Computed values

a free-standing (011) film of 8 cation layers cut from monoclinic (P21/c) ZrO2 (with 1 × (O replaced by NH) on each face per 38 Å² cell) was studied in r²SCAN+rVV10 (remark: not checked against measurements), where its average bond distance in metal layer 1 counting inward from the surface (mean of top and bottom) equals 2.093 Å, its average bond distance in metal layer 2 counting inward from the surface (mean of top and bottom) equals 2.137 Å, its average bond distance in metal layer 3 counting inward from the surface (mean of top and bottom) equals 2.144 Å and its average bond distance in metal layer 4 counting inward from the surface (mean of top and bottom) equals 2.147 Å.

Within rev-vdW-DF2, the reaction N2H4* → NH2NH* + H* on Rh(111) precovered with 4.0 NH per nm² (1.01 nm² cell) (remark: this method missed its lab check on clean surfaces' barriers; any barrier to entering the layer is left out) is found to have an E_TS − E(gas-phase reactant) of -0.40 eV.

gaseous OsH3 (name: osmium trihydride) was studied in r²SCAN-D4//ωB97X-D3(BJ) (remark: not checked against measurements; a ground state's spin is unsure), where its adiabatic electron affinity (AEA) equals 1.05 eV and its VDE of the anion equals 1.86 eV.

Within HSE06 ΔSCF on r²SCAN geometries, a Ga atom (with a share of the trapped electrons; neighbours O at 1.92, 1.92 and 1.93 Å; H at 2.15 Å; nearest metal Ga at 2.44 Å; 1.54 Å from the defect) at an O vacancy holding one H (charge -1; as H on metal; the missing O was bonded to 3 Ga; nearest metals Ga at 1.5 Å, Ga at 1.7 Å, Ga at 1.9 Å, Ga at 3.3 Å and Ga at 3.5 Å) in amorphous Ga-Zn-O with Ga:Zn = 5:1 (remark: not checked against measurements; a learned potential made the glass; metals trap two of the electrons, and in HSE06 such forms are almost never as stable as charge +1; without the cell's charged background, about 0.2 eV higher per unit of positive charge) is found to have a Ga 2p chemical shift in binding energy, referenced to the average of all Ga sites in the defect-free film of -0.47 eV.

the silyl-transfer reaction AlCl3 + SiH4 → Al(SiH3)Cl2 + HCl in the gas phase was studied in r²SCAN-D4//ωB97X-D3(BJ) (remark: not checked against measurements; the saddle lies below the separated products), where its enthalpy of activation at 298 K (singlet pathway, from separated reactants) equals 134.9 kJ/mol.

Within ωB97M-V//ωB97X-D3(BJ), the gas-phase ion-pair dissociation e⁻ + OsOCl4 → OsOCl3⁺ + Cl⁻ + e⁻ (remark: not checked against measurements) is found to have a thermochemical threshold at 0 K of 8.08 eV.

Within HSE06 (relaxed in HSE06), an interstitial O2 molecule in amorphous In-Ga-Zn oxide (In:Ga:Zn = 1:1:2) (at a site beside a void where it rests at charge 0 as a triplet O2 molecule, with O bonded to no metal, and O bonded to Zn at 2.46 Å) (remark: a learned potential made the glass; not checked against measurements, and a related check on crystals missed; one site in one model) is found to have an E_CBM - E(0/2-) of 0.38 eV, an E_CBM - E(0/-) of 0.41 eV and an E_CBM - E(-/2-) of 0.35 eV.

Within r²SCAN+rVV10, single Hf atom on unsupported 1H-phase MoSe2 monolayer with a Mo vacancy and three of the Se atoms bonded to it also missing, cut from the upper face (deposited from above, final relaxed position) is found to have a Bader charge of Hf of 1.60 e, an atomic moment of hafnium by Hirshfeld analysis of 0.28 Bohr magnetons, a N↑ − N↓ of 2 Bohr magnetons, a nearest-neighbor Hf–Se distance of 2.54 Å and a nearest-neighbor Hf–Mo distance of 3.00 Å.

The etch step SOCl2(g) → Cl (on 1 Ti) + SOCl (on 1 O and 1 Ti) (SOCl2 breaking its S-Cl bond) on bare (110) surface of rutile TiO2 (lateral cell area of 1.15 nm²) was studied in transition-state theory on RPBE//r²SCAN+rVV10 (remark: not checked against measurements; sensitive to the slab's thickness), where its log10 of the gas-surface reaction rate per open site in s⁻¹ at 1 Torr and 600 °C, gas phase as the initial state equals -4.9.

Within DFT-r2SCAN, an O atom (bonded to 3 In; 3.57 Å from the defect) at interstitial H (charge +1; as a hydroxyl; nearest metals In at 2.5 Å, In at 2.5 Å, In at 2.6 Å, In at 2.7 Å and In at 2.8 Å) in non-crystalline In2O3 (remark: such values missed their lab check; a learned potential made the glass) is found to have a ¹⁷O C_Q of 4.75 MHz and a quadrupolar asymmetry of 0.49.

An O atom (bonded to 3 In and 1 Ga; 2.98 Å from the defect) at interstitial H (charge -1; as H on metal; nearest metals Ga at 1.7 Å, In at 1.9 Å, Zn at 2.2 Å, Ga at 3.0 Å and In at 3.4 Å) in amorphous 3:1:2 indium-gallium-zinc oxide was studied in LAK on r²SCAN geometries (remark: such values missed their lab check; a learned potential made the glass; the structure isn't a minimum in HSE06; usually not the lowest form at this charge), where its ¹⁷O C_Q equals 2.71 MHz.

Within DFT-r2SCAN, a W vacancy in a stack of monoclinic HfO2(010) between W(110) electrodes (interface 1, first electrode layer from the oxide, 2 oxygen and 8 tungsten neighbours, N = 9.4×10¹³ cm⁻²) (remark: one site in one model) is found to have a distance between the closest O and W atoms across the vacancy of 1.99 Å.